Simulation summary

Calculations on initially bare amorphous HfO2, after adsorbing 0.8 HF per nm² (1.20 nm² cell) with r2SCAN+rVV10 (remark: one patch of a glass that a learned potential made) yield a shift of the vacuum level from the unmodified surface (against the potential deep in the slab) of -0.05 eV.

With RPBE//rev-vdW-DF2, we obtain for SiH2Cl2(ads) on W(110) (remark: the same calculation in rev-vdW-DF2 missed its lab check; some starts fell apart, so it may be short-lived) an adsorption energy (negative if bound) of -1.83 eV and a formation energy (against HCl(g), SiH4(g) and H2(g)) of -3.26 eV.

With DFT (PBEsol), we obtain for ML NbOBr2 (structure type: NbOI2) (at +1% biaxial strain, in a form with the cell's two metals shifted opposite ways, on the polar form's lattice) (remark: not checked against measurements) an energy relative to the polar form of 8.69 meV per 8-atom cell.

With harmonic transition-state theory on r2SCAN+rVV10//rev-vdW-DF2, we obtain for the reaction Cu(dmap)2* → Cu(CH3N(CH3)CH2C(CH3)O)(dmap)* + H* on Al-terminated θ-CuAl2(001) precovered with 15.9 Al per nm² (1.83 nm² cell, dmap: 1-dimethylamino-2-propoxide) (remark: the same calculation in rev-vdW-DF2 missed its lab check on clean surfaces' barriers; may be too fast, as any rise to the separated fragments isn't counted) a log10 of the reaction probability per collision from the gas (300 °C) of 0.0.

With r2SCAN meta-GGA, we obtain for Ta_Ca in fluorite calcium difluoride (remark: this charge state isn't settled) a distance from the Ta atom to its nearest neighbour, F (charge +3) of 2.00 Å, a displacement of the Ta atom from the lattice site (charge +3) of 0.03 Å, a distance from the Ta atom to its nearest neighbour, F (charge +2) of 2.08 Å, a displacement of the Ta atom from the lattice site (charge +2) of 0.01 Å, a distance from the Ta atom to its nearest neighbour, F (charge +1) of 2.22 Å and a displacement of the Ta atom from the lattice site (charge +1) of 0.00 Å.

Calculations on an O atom (bonded to 1 In, 1 Ga and 2 Zn; 2.97 Å from the defect) at interstitial H (charge +1; as a hydroxyl; nearest metals Ga at 2.3 Å, Ga at 2.4 Å, Zn at 2.6 Å, Zn at 2.6 Å and Ga at 2.9 Å) in am-InGaZnO4 with r2SCAN meta-GGA (remark: not checked against measurements; a learned potential made the glass; without the cell's charged background, about 0.2 eV higher per unit of positive charge; with the core hole its sign may differ) yield an initial-state O 1s binding-energy shift (relative to its element's mean in the defect-free film) of 0.09 eV and an initial-state O 1s binding-energy shift (relative to the same atom without the defect) of 0.08 eV.

With r2SCAN meta-GGA, we obtain for slip by 1/3[-12-10] on (10-11) in Be (P63/mmc) (remark: not checked against measurements) a unstable stacking fault energy (relaxed only along the normal) of 1771 mJ/m², a fraction of the slip at the energy's maximum (relaxed only along the normal) of 0.5 and a greatest restoring stress (relaxed only along the normal) of 26.04 GPa.

Calculations on the CH3C(CH3)NC(CH3)NC(CH2)CH2 + O → CH3C(CH2)NC(CH3)NC(CH2)CH2 + OH reaction with all species adsorbed on Cu(111) with r2SCAN+rVV10//rev-vdW-DF2 (remark: the same calculation in rev-vdW-DF2 missed its lab check) yield an activation barrier from the separately adsorbed reactants of 0.16 eV.

With PBEsol ΔSCF on r2SCAN+rVV10 geometries, we obtain for a C atom (in C2H3O2; bonded to 2 O and C) of reacted acetic acid (split into C2H3O2 (on Al) and H (on N)) on clean AlN(10-10) slab (coverage = 1.08/nm2) (remark: its lab check passed, but had no case like this; other products may be lower; less sure, as electrons probably drifted into a level that the hole pulls down) a core-level C 1s binding energy (from the vacuum level of the adsorbate-free surface, calibrated to one measured line) of 293.78 eV.

Calculations on one Rh atom on a free-standing 1H-NbS2 monolayer with a top-bottom S vacancy pair at the closest possible separation (initial adsorption site, periodic layer of 46 atoms per supercell) with rev-vdW-DF2 yield a work function (on the atom's side) of 5.97 eV.

With optB88-vdW//rev-vdW-DF2, we obtain for SiF2N(CH3)2 adsorbed at the (011) face of PtSi with Si termination (axis convention b < a < c) (remark: the same calculation in rev-vdW-DF2 missed its lab check) a formation energy (against CH4(g), NH3(g), SiH4(g), HF(g) and H2(g)) of -2.91 eV.

With r2SCAN+rVV10, we obtain for a surface O atom (bonded to H and Si, and to In of the adsorbate; donating an H bond to Cl; 0.1 Å above the adsorbate-free surface's top heavy atom) beside the adsorbed product of the step In-O-H* + HfCl4 → In-O-HfCl3* + HCl (earlier: InMe3 binds at O-H and loses Me as CH4, then H2O replaces the grafted group's Me with OH, releasing CH4 (twice)) on SiO2(101) (α-cristobalite, single SiOH: 4.9 nm⁻²) (coverage = 0.61/nm2) (remark: the product may have lower forms) a bond length O-H of 0.99 Å, a bond length O-Si of 1.66 Å, a bond length O-In (to the adsorbate) of 2.24 Å and a hydrogen-bond length from H to its acceptor (donated to Cl) of 2.10 Å.

With r2SCAN+rVV10, we obtain for the reaction [C4H10O3Si]H* + Ru(EtCp)2 → [C4H10O3Si]Ru(EtCp)* + EtCpH (Ru(EtCp)2 = bis(ethylcyclopentadienyl)ruthenium) at a full inhibitor layer of butyltrihydroxysilane (bound by Si(nBu)(OH)3 + NH2* → SiC4H11O3* + NH3; 3.4 per nm²), less one molecule per cell, on amorphous Si3N4 with 4.3 NH2 and 4.3 NH per nm² (1.16 nm² cell) (remark: not checked against measurements; its edge-sharing tetrahedra may be unusually reactive; one patch of a glass that a learned potential made; the reference layer relaxed to a lower form; the slab has a lower form) a transition-state energy (relative to the separated reactants) of 1.03 eV, an activation barrier (from the adsorbed state) of 2.28 eV, a reaction energy (from the separated reactants to the adsorbed products) of 0.02 eV and a reaction energy (from the separated reactants to the separated products) of 1.93 eV.

With ωB97X-D3(BJ), we obtain for gaseous Sn(vinyl)3⁺ (singlet, cation of: trivinyltin) a Sn-C distance (center to ligand) of 2.070 Å and a C-Sn-C angle of 120 degrees.

With a collision-limit estimate on r2SCAN-D4//PBE0-D3(BJ) with Lindemann falloff, we obtain for the gas-phase reaction RuOF → RuO + F (remark: not checked against measurements; a ground state's spin is unsure; spin-orbit coupling is treated only roughly; the products need a change of spin) a log10 of an upper bound on the rate constant in s⁻¹ (300 °C, in 100 Pa of N2) of -30.0.

Calculations on the 36 Ga atoms in amorphous In-Ga-Zn oxide (In:Ga:Zn = 2:3:1) (defect-free, quenched sample 2) with r2SCAN meta-GGA (remark: not checked against measurements; a learned potential made the glass) yield a mean initial-state Ga 1s binding-energy shift (of the 23 bonded to 4 O, relative to the mean of all) of 0.04 eV and a mean initial-state Ga 1s binding-energy shift (of the 12 bonded to 5 O, relative to the mean of all) of -0.06 eV.